r2SCAN gives AcPtSi (P63/mmc, hexagonal) a net magnetic moment of 0.00 μB per atom.